Computed values

In2ZnTeS3 [Pm, No. 6], orbitals: In S Te Zn by r²SCAN+rVV10 => monolayer CBM S(p) fraction 20 %, relative Te-s weight at the conduction band edge of the isolated layer 0.00 %, monolayer CBM Te(p) fraction 5 %, relative Zn-s weight at the conduction band edge of the isolated layer 8 %, contribution of zinc d orbitals to the bottom of the conduction band of an isolated single layer 0.00 %